Calculated properties

Task: estimate the r²SCAN result for the (11$\bar{2}$9) surface of Mg$_2$Zn$_7$ (R$\bar{3}$m, rhombohedral).
Answer: surface energy per unit area 0.9 J/m²

Task: estimate the r²SCAN result for the (100) surface of MnCo (Pm$\bar{3}$m, cubic).
Answer: surface energy per unit area 2.3 J/m²

Task: estimate the r²SCAN result for the (10$\bar{1}$4) surface of NaInSe$_2$ (R$\bar{3}$m, rhombohedral).
Answer: surface energy per unit area 0.3 J/m²

Task: estimate the r2SCAN+rVV10 result for the (001) surface of RbAg6Te2 (P4/mmm).
Answer: surface energy per unit area 0.4 J/m²

Task: estimate the LDA result for the (310) surface of β-Mn-type Mo$_3$Al$_2$C.
Answer: surface energy per unit area 2.6 J/m²

Q: What does r²SCAN give for the (013) surface of Ta$_4$BeB$_3$ (Pmm2, orthorhombic)?
A: The surface energy per unit area is 3.7 J/m².

Task: estimate the r2SCAN+rVV10 result for the (121) surface of orthorhombic inverse perovskite Sr$_3$SiO.
Answer: surface energy per unit area 0.8 J/m²

Task: estimate the r²SCAN result for the (010) surface of Ag$_2$CdSiTe$_3$Se (P1, triclinic).
Answer: surface energy per unit area 0.3 J/m²

Q: What does r²SCAN give for the (110) surface of Mg$_2$CdZnS$_4$ (I$\bar{4}$2m, tetragonal)?
A: The surface energy per unit area is 0.6 J/m².

Task: estimate the r²SCAN result for the (010) surface of NaZnGe (Imm2, orthorhombic).
Answer: surface energy per unit area 0.5 J/m²

Task: estimate the r²SCAN result for the (0001) surface of MnFeGe (P$\bar{3}$m1, trigonal).
Answer: surface energy per unit area 1.2 J/m²

Task: estimate the r²SCAN result for the (100) surface of Sc$_3$ZrN$_3$ (I$\bar{4}$3m, cubic).
Answer: surface energy per unit area 1.4 J/m²

Q: What does r²SCAN give for the (0001) surface of Hf2Rh3Cd (P-3m1)?
A: The surface energy per unit area is 1.5 J/m².

Task: estimate the r²SCAN result for the (331) surface of W$_{24}$Mo$_7$Ge (Fm$\bar{3}$m, cubic).
Answer: surface energy per unit area 3.5 J/m²

Q: What does PBEsol give for the (101) surface of Ni$_2$B (I4/mcm, tetragonal) (ISPIN = 1)?
A: The surface energy per unit area is 2.7 J/m².

Q: What does r²SCAN give for the (001) surface of CuGe$_2$As$_3$ (Cc, monoclinic)?
A: The surface energy per unit area is 0.7 J/m².